Computed values

At the rev-vdW-DF2 level, the reaction Ir(C2H4)2(Cp)* → Ir(cyclo[CCHCHCHCH])(C2H4)2* + H* on Ir(111) precovered with 3.7 NH per nm² (1.61 nm² cell) (remark: this method missed its lab check on clean surfaces' barriers; the layer has a lower arrangement that the search missed; the layer rearranges into a lower form than its reference; the search may have missed a lower arrangement of the layer) shows an Ea from the adsorbed reactant of 0.36 eV. According to rev-vdW-DF2, the dissociation of SiH(CH3)3* into SiH(CH3)2* and CH3* on the Mo(110) surface precovered with CH3 at 7.1 nm⁻² (1.12 nm² cell) (remark: this method missed its lab check on clean surfaces' barriers; the layer rearranges into a higher form than its reference, and a lower one may exist; only an estimate, as no saddle converged) has an Ea from the adsorbed reactant of 2.17 eV, an apparent activation energy relative to the gas-phase reactant of 1.82 eV and a ΔΔE_TS (covered − clean, each vs. gas phase) of 1.57 eV. According to optB88-vdW//rev-vdW-DF2, the reaction Rh(cod)(Cp)* → Rh(cod)* + (Cp)* on Rh(111) precovered with 7.6 O per nm² (1.57 nm² cell, cod: 1,5-cyclooctadiene) (remark: the same calculation in rev-vdW-DF2 missed its lab check on clean surfaces' barriers; the layer rearranges into a higher form than its reference, and a lower one may exist; the layer has a lower arrangement that the search missed; the search may have missed a lower arrangement of the layer; the path may rise further; only an estimate, as no saddle converged) has an Ea from the adsorbed reactant of 0.83 eV. At the r2SCAN+rVV10//rev-vdW-DF2 level, the reaction Ru(chd)(CO)3* → Ru(CO)3* + chd* on Ru(10-15) precovered with 5.9 O per nm² (1.69 nm² cell, chd: 1,3-cyclohexadiene) (remark: the same calculation in rev-vdW-DF2 missed its lab check on clean surfaces' barriers; a ligand is bound by another atom than usual; the layer rearranges into a higher form than its reference, and a lower one may exist; an adsorbed state may be short-lived; the barrier may be far too high, as the path may not begin at the reactant's lowest pose; the search may have missed a lower arrangement of the layer; DFT didn't follow the whole path) shows an Ea from the adsorbed reactant of 1.68 eV.